Calculated properties

La₂ZnAs₄ (P-4m2, tetragonal) / PBEsol / electronic density of states near the Fermi level (within about 0.4 eV) 0.273 states/eV per atom
Co₂PtNi₂ (R-3m, rhombohedral) / r2SCAN / ΔH_f 0.04 eV per atom